Calculated properties

At the r2SCAN on r2SCAN+rVV10 geometries level, a Cl atom (bonded to Ta of the surface) of reacted SiH2Cl2 (split into ClH2Si (on O) and Cl (on Ta)) on amorphous Ta2O5 with a surface OH density of 4.7 nm⁻² (surface coverage 0.79 nm⁻²) (remark: one small patch, and a learned potential made the glass; the surface is metastable, as it has a lower form; other products may be lower) shows a Bader charge of Cl (ground state) of -0.66 e, a Bader charge of Cl (with the core hole, counting its charge) of 0.06 e and an adsorbate's gain of Bader electrons with the core hole (which overstates the charge transfer) of 0.27.
At the r2SCAN on r2SCAN+rVV10 geometries level, a Cl atom (in Cl3Hf; bonded to Hf, and to 2 W of the surface) of the adsorbed product of the step HfCl4 → HfCl3* + Cl* on W(110) surface with a 1/2 ML (2×1) oxygen overlayer in threefold sites (surface coverage 0.88 nm⁻²) (remark: the product may have lower forms) shows a Bader charge of Cl (ground state) of -0.63 e, a Bader charge of Cl (with the core hole, counting its charge) of -0.04 e and an adsorbate's gain of Bader electrons with the core hole (which overstates the charge transfer) of 0.54.
According to r2SCAN on r2SCAN+rVV10 geometries, a Cl atom (bonded to Si; one of 2 alike) of intact adsorbed SiHCl3 on hydroxylated wurtzite ZnO(0001) (5.6 bridging OH/nm²) (surface coverage 0.92 nm⁻²) (remark: the slab has an unscreened polarization field; at best metastable, as a reacted form is lower; a bond of the surface opens) has a Bader charge of Cl (ground state) of -0.74 e, a Bader charge of Cl (with the core hole, counting its charge) of -0.03 e, an adsorbate's gain of Bader electrons with the core hole (which overstates the charge transfer) of 0.18 and a range of the initial-state Cl 2p3/2 shifts over the like atoms (highest less lowest) of 0.07 eV.
According to r2SCAN on r2SCAN+rVV10 geometries, a Cl atom (in Cl3Si; bonded to Si; one of 3 alike) of the adsorbed product of the step SiCl3* → SiCl2* + Cl* (earlier: Si2Cl6 dissociates at its bond to SiCl3; SiCl3 = trichlorosilyl) on bare β-Si3N4 (0001) surface (surface coverage 0.67 nm⁻²) (remark: the surface is metastable, as it has a lower form; the product may have lower forms) has a Bader charge of Cl (ground state) of -0.73 e, a Bader charge of Cl (with the core hole, counting its charge) of 0.01 e, an adsorbate's gain of Bader electrons with the core hole (which overstates the charge transfer) of 0.39 and a range of the initial-state Cl 2p3/2 shifts over the like atoms (highest less lowest) of 0.29 eV.
At the r2SCAN on r2SCAN+rVV10 geometries level, a Cl atom (bonded to Si) of intact adsorbed SiMe2Cl2 on bare Ir(111) surface (surface coverage 0.98 nm⁻²) (remark: at best metastable, as a reacted form is lower; the hole is probably overscreened in this small cell; a charge-transfer final state, so the main line may lie higher) shows a Bader charge of Cl (with the core hole, counting its charge) of -0.06 e and an adsorbate's gain of Bader electrons with the core hole (which overstates the charge transfer) of 0.41.
According to r2SCAN on r2SCAN+rVV10 geometries, a Cl atom (bonded to In; one of 3 alike) of intact adsorbed InCl3 on Si(100)-(2×1), with one OH and one H on each dimer, and every OH on the same side of the row (coverage 0.85 per nm²) (remark: the surface is metastable, as it has a lower form) has a Bader charge of Cl (ground state) of -0.57 e and a range of the initial-state Cl 2p3/2 shifts over the like atoms (highest less lowest) of 0.23 eV.
According to r2SCAN on r2SCAN+rVV10 geometries, a Cl atom (in CH3Cl2Si; bonded to Si, and to Hf of the surface; one of 2 alike) of reacted SiMeCl3 (split into CH3Cl2Si (on Hf and O) and Cl (on Hf)) on pristine monoclinic HfO2(-111) (surface coverage 0.76 nm⁻²) (remark: other products may be lower) has a Bader charge of Cl (ground state) of -0.74 e, a Bader charge of Cl (with the core hole, counting its charge) of 0.00 e, an adsorbate's gain of Bader electrons with the core hole (which overstates the charge transfer) of 0.17 and a range of the initial-state Cl 2p3/2 shifts over the like atoms (highest less lowest) of 0.06 eV.
At the r2SCAN on r2SCAN+rVV10 geometries level, a Cl atom (in Cl3Si; bonded to Si; one of 2 alike) of the adsorbed product of the step Si2Cl6 → SiCl3* + SiCl3* (SiCl3 = trichlorosilyl) on clean TiN(100) surface (surface coverage 0.86 nm⁻²) (remark: the product may have lower forms; a charge-transfer final state, so the main line may lie higher) shows a Bader charge of Cl (with the core hole, counting its charge) of -0.05 e and an adsorbate's gain of Bader electrons with the core hole (which overstates the charge transfer) of 0.57.
According to r2SCAN on r2SCAN+rVV10 geometries, a Cl atom (bonded to Hf; Cl-Hf 2.32 Å) of intact adsorbed HfCl4 on bare 4H-SiC(11-20) (coverage 0.93 per nm²) has a Bader charge of Cl (ground state) of -0.59 e, a Bader charge of Cl (with the core hole, counting its charge) of 0.08 e and an adsorbate's gain of Bader electrons with the core hole (which overstates the charge transfer) of 0.26.
At the r2SCAN on r2SCAN+rVV10 geometries level, a Cl atom (bonded to In of the surface) of reacted HfCl4 (split into Cl3Hf (on In and O) and Cl (on In)) on bixbyite-phase In2O3(111) after hydroxylation, with 3.4 OH/nm² in bridging positions (surface coverage 0.56 nm⁻²) (remark: other products may be lower) shows a Bader charge of Cl (ground state) of -0.66 e, a Bader charge of Cl (with the core hole, counting its charge) of 0.05 e and an adsorbate's gain of Bader electrons with the core hole (which overstates the charge transfer) of 0.25.
At the r²SCAN level, a Cl interstitial in Al1 C1 Ta2 in P63/mmc, hexagonal (lowest-energy site, Cl coordinated by 2 Ta and 3 Al) shows a Bader charge of Cl of -1.24 e and a Bader volume of Cl of 18.0 Å³.
At the r²SCAN level, a Cl interstitial in C1 W1 in P-6m2, hexagonal (most stable configuration, Cl on the site of a displaced C atom, 6 W and 9 C neighboring Cl, host C left off lattice positions) shows a Bader charge of Cl of -0.85 e and a Bader volume of Cl of 12.4 Å³.
At the r2SCAN on r2SCAN+rVV10 geometries level, a Cl atom (in ClH2Si; bonded to Si) of reacted SiH2Cl2 (split into ClH2Si (on O) and Cl (on Al)) on pristine am-Al2O3 surface (surface coverage 0.90 nm⁻²) (remark: one small patch, and a learned potential made the glass; other products may be lower) shows a Bader charge of Cl (ground state) of -0.76 e, a Bader charge of Cl (with the core hole, counting its charge) of 0.04 e and an adsorbate's gain of Bader electrons with the core hole (which overstates the charge transfer) of 0.11.
At the r2SCAN on r2SCAN+rVV10 geometries level, a Cl atom (bonded to Hf; one of 2 alike) of intact adsorbed HfCl4 on GaN(10-10) fully covered with Ga-NH2 and N-H groups (one NH2 per top Ga, one H per top N) (surface coverage 1.01 nm⁻²) shows a Bader charge of Cl (ground state) of -0.63 e, a Bader charge of Cl (with the core hole, counting its charge) of 0.09 e and an adsorbate's gain of Bader electrons with the core hole (which overstates the charge transfer) of 0.16.
At the r2SCAN on r2SCAN+rVV10 geometries level, a Cl atom (bonded to Si; one of 2 alike) of intact adsorbed SiHCl3 on bare AlN(10-10) (coverage 1.08 per nm²) (remark: partly dissociated, with a bond stretched by over 18%; at best metastable, as a reacted form is lower) shows a Bader charge of Cl (ground state) of -0.73 e, a Bader charge of Cl (with the core hole, counting its charge) of 0.01 e and an adsorbate's gain of Bader electrons with the core hole (which overstates the charge transfer) of 0.18.
According to r2SCAN on r2SCAN+rVV10 geometries, a Cl atom (in Cl3Hf; bonded to Hf, and to 3 Ta of the surface; one of 2 alike) of the adsorbed product of the step HfCl4 → HfCl3* + Cl* on bare Ta(110) surface (surface coverage 0.81 nm⁻²) (remark: the product may have lower forms) has a Bader charge of Cl (ground state) of -0.78 e, a Bader charge of Cl (with the core hole, counting its charge) of -0.23 e and an adsorbate's gain of Bader electrons with the core hole (which overstates the charge transfer) of 0.61.
According to r2SCAN on r2SCAN+rVV10 geometries, a Cl atom (in Cl3Ta; bonded to Ta; accepting an H bond from N; Cl-Ta 2.51 Å) of the adsorbed product of the step N-TaCl4* + H → N-TaCl3* + HCl (earlier: TaCl5 binds at N-H and loses Cl as HCl) on θ-TaN(0001), with a full layer of NH in the places of the next N (surface coverage 1.12 nm⁻²) (remark: an idealized termination; the program warned about the relaxation's electronic state; the product may have lower forms) has a Bader charge of Cl (ground state) of -0.69 e, a Bader charge of Cl (with the core hole, counting its charge) of 0.01 e and an adsorbate's gain of Bader electrons with the core hole (which overstates the charge transfer) of 0.55.
According to r²SCAN, a pair made of Re on the Mo site and Cl on the S site in molybdenite (MoS2) in P63/mmc, hexagonal (2H polytype, at the measured lattice, charge 0, atom: Cl with 2 Mo at 2.49 Å, 4 S at 2.97 to 3.21 Å and 1 Re at 3.12 Å, part of the defect) has a Bader charge of Cl (ground state) of -0.52 e.
At the r²SCAN level, an excess chlorine atom in a-TiSi (single cell, most stable site, neighbours Ti 2.35, 2.39, 2.49, 2.53, 2.67 Å) (remark: a most stable site has a host atom moved to another place, and a lower one may have been missed; a learned potential made the glass) shows a Bader charge of Cl of -0.92 e, a rough partial volume of Cl of 19.5 Å³ and a largest displacement of a host atom (one of Si) of 1.58 Å.
At the r2SCAN on r2SCAN+rVV10 geometries level, a Cl atom (bonded to W, and to Co of the surface) of intact adsorbed WCl5 on bare Co(0001) (coverage 1.19 per nm²) shows a Bader charge of Cl (ground state) of -0.53 e, a Bader charge of Cl (with the core hole, counting its charge) of -0.02 e and an adsorbate's gain of Bader electrons with the core hole (which overstates the charge transfer) of 0.72.
According to r2SCAN on r2SCAN+rVV10 geometries, a Cl atom (bonded to Al) of intact adsorbed AlCl3 on hydroxylated (-111) face of monoclinic-phase ZrO2 bearing 4.5 bridging OH groups per square nanometer (surface coverage 0.75 nm⁻²) (remark: a bond of the surface opens) has a Bader charge of Cl (ground state) of -0.82 e, a Bader charge of Cl (with the core hole, counting its charge) of 0.02 e and an adsorbate's gain of Bader electrons with the core hole (which overstates the charge transfer) of 0.15.
At the r2SCAN on r2SCAN+rVV10 geometries level, a Cl atom (in Cl3Ti; bonded to Ti; Cl-Ti 2.21 Å) of the adsorbed product of the step TiCl4 → TiCl3* + Cl* on bare MgO(100) (coverage 0.71 per nm²) (remark: the product may have lower forms) shows a Bader charge of Cl (ground state) of -0.56 e, a Bader charge of Cl (with the core hole, counting its charge) of 0.07 e and an adsorbate's gain of Bader electrons with the core hole (which overstates the charge transfer) of 0.24.
At the r²SCAN level, Cl hopping between interstitial positions in Si2 W1 in I4/mmm, tetragonal (highest saddle point for 3D diffusion, Cl coordinated by 4 Si and 1 W, host Si displaced from lattice sites) shows a Bader charge of Cl of -1.26 e and a Bader volume of Cl of 14.5 Å³.
According to r2SCAN on r2SCAN+rVV10 geometries, a Cl atom (in Cl3Zr; bonded to Zr, and to Ga of the surface; one of 2 alike) of reacted ZrCl4 (split into Cl3Zr (on Ga and O) and Cl (on Ga)) on bare β-Ga2O3 (010) surface (surface coverage 0.73 nm⁻²) (remark: the surface is metastable, as it has a lower form; other products may be lower) has a Bader charge of Cl (ground state) of -0.61 e, a Bader charge of Cl (with the core hole, counting its charge) of 0.06 e and an adsorbate's gain of Bader electrons with the core hole (which overstates the charge transfer) of 0.29.